Computed values

hexagonal Ni12 P7 Y2 in P-6 was studied in RPBE, where its adsorption energy of H by RPBE equals -0.67 eV and its adsorption energy of H less that of S by RPBE equals 1.23 eV. The (011) surface of CuAsTe in Pnma was studied in RPBE, where its adsorption energy of H by RPBE equals -0.05 eV, its adsorption energy of OOH by RPBE equals 3.63 eV and its adsorption energy of H less that of OOH by RPBE equals -3.68 eV. Within RPBE, the (110) surface plane of tetragonal Ir2 P2 Pm1 in P4/nmm (slab: large) is found to have an adsorption energy of H by RPBE of -0.48 eV. The (111) surface plane of orthorhombic Cr3 Pd13 in Amm2 was studied in RPBE, where its adsorption energy of H by RPBE equals -0.40 eV. The (110) surface plane of D03 Fe3Co (slab: large) was studied in RPBE, where its adsorption energy of H by RPBE equals -0.56 eV, its adsorption energy of N by RPBE equals -0.72 eV and its adsorption energy of H less that of N by RPBE equals 0.16 eV. The (211) surface plane of cubic Pd1 Ti3 in Pm-3n was studied in RPBE, where its adsorption energy of H by RPBE equals -0.98 eV. Within RPBE, the (100) surface of Ni3InN in Pm-3m is found to have an adsorption energy of H by RPBE of -0.15 eV. Within RPBE, the (112) surface plane of tetragonal Cu6 Hf1 Si2 in P4/mmm is found to have an adsorption energy of H by RPBE of -0.214 eV. Within RPBE, the (121) surface of Co4Pt in I4/m is found to have an adsorption energy of H by RPBE of -0.38 eV. Within RPBE, the (0001) surface plane of Ti2GaC MAX phase in P6_3/mmc is found to have an adsorption energy of H by RPBE of -1.29 eV. Within RPBE, the (100) surface plane of monoclinic Cu2 Mn3 O8 in C2/m is found to have an adsorption energy of H by RPBE of -1.03 eV, an adsorption energy of CH3 by RPBE of 0.32 eV and an adsorption energy of H less that of CH3 by RPBE of -1.35 eV. Within RPBE, the (011) surface plane of triclinic Cs1 Ge1 S5 Ta1 in P-1 (remark: relaxed again to a b axis 13% longer than its try's) is found to have an adsorption energy of H by RPBE of 0.58 eV. Within RPBE, the (100) surface plane of tetragonal La1 Ni4 Zn8 in I4/mmm is found to have an adsorption energy of H by RPBE of -0.26 eV, an adsorption energy of S by RPBE of -2.27 eV and an adsorption energy of H less that of S by RPBE of 2.00 eV. The (111) surface of Ni21B6Sb2 in Fm-3m (slab: large) was studied in RPBE, where its adsorption energy of H by RPBE equals -0.47 eV, its adsorption energy of CH3 by RPBE equals 0.84 eV and its adsorption energy of H less that of CH3 by RPBE equals -1.31 eV. The (130) surface of Ta4SiC2 in Cmcm was studied in RPBE, where its adsorption energy of H by RPBE equals -0.82 eV. The (10-10) surface plane of hexagonal Pt3 Zr7 in P6_3mc was studied in RPBE, where its adsorption energy of H by RPBE equals -0.81 eV. Within RPBE, the (10-10) surface of LaNi2Rh3 in P6/mmm is found to have an adsorption energy of H by RPBE of -0.53 eV, an adsorption energy of CH3 by RPBE of 0.41 eV and an adsorption energy of H less that of CH3 by RPBE of -0.94 eV. Within RPBE, the (10-10) surface plane of hexagonal Au1 Sb3 Zr5 in P6_3/mcm is found to have an adsorption energy of H by RPBE of -1.02 eV. The (001) surface plane of tetragonal ordered FeGa0.2Al0.8 in P4/mmm was studied in RPBE, where its adsorption energy of H by RPBE equals -0.13 eV, its adsorption energy of OH by RPBE equals -0.24 eV and its adsorption energy of H less that of OH by RPBE equals 0.11 eV. The (10-10) surface plane of hexagonal Ni12 Pr2 Si7 in P-6 was studied in RPBE, where its adsorption energy of H by RPBE equals -0.42 eV, its adsorption energy of S by RPBE equals -2.00 eV and its adsorption energy of H less that of S by RPBE equals 1.58 eV. The (0001) surface plane of hexagonal Co5 Si3 in P6_3/mcm was studied in RPBE, where its adsorption energy of H by RPBE equals -0.493 eV, its adsorption energy of CO by RPBE equals -2.15 eV and its adsorption energy of H less that of CO by RPBE equals 1.66 eV. The (001) surface plane of tetragonal Cu1 H2 Pt2 in I4/mmm was studied in RPBE, where its adsorption energy of H by RPBE equals -0.35 eV. Within RPBE, the (10-14) surface plane of rhombohedral C2 Hf1 Nb1 in R-3m is found to have an adsorption energy of H by RPBE of 0.05 eV. Within RPBE, the (001) surface plane of tetragonal Dy1 Sb1 Zr1 in I4/mmm is found to have an adsorption energy of H by RPBE of -0.32 eV, an adsorption energy of Cl by RPBE of -2.32 eV and an adsorption energy of H less that of Cl by RPBE of 2.00 eV. The (110) surface plane of cubic In1 Ni2 Ti1 in Fm-3m was studied in RPBE, where its adsorption energy of H by RPBE equals -0.68 eV, its adsorption energy of OH by RPBE equals -1.081 eV and its adsorption energy of H less that of OH by RPBE equals 0.40 eV. Within RPBE, the (001) surface plane of tetragonal Nb3 Se2 in I4/mmm is found to have an adsorption energy of H by RPBE of 0.63 eV. Within RPBE, tetragonal Ni4 P2 Zr1 in P4_2/mnm is found to have an adsorption energy of H by RPBE of -0.61 eV, an adsorption energy of CH3 by RPBE of 0.58 eV and an adsorption energy of H less that of CH3 by RPBE of -1.19 eV. Within RPBE, the (20-1) surface of Rh2Ga5 in C2/c is found to have an adsorption energy of H by RPBE of -0.021 eV, an adsorption energy of CO by RPBE of -1.27 eV and an adsorption energy of H less that of CO by RPBE of 1.25 eV. Within RPBE, the (100) surface of ScZr3N in Pm-3m is found to have an adsorption energy of H by RPBE of -0.697 eV. The (110) surface of TaGe in Pnma (slab: large) was studied in RPBE, where its adsorption energy of H by RPBE equals -0.231 eV. The (110) surface plane of B2 CoGa in Pm-3m was studied in RPBE, where its adsorption energy of H by RPBE equals -0.30 eV, its adsorption energy of OH by RPBE equals 0.27 eV and its adsorption energy of H less that of OH by RPBE equals -0.58 eV. Within RPBE, the (0001) surface plane of rhombohedral Bi3 S4 in R-3m is found to have an adsorption energy of H by RPBE of 0.23 eV.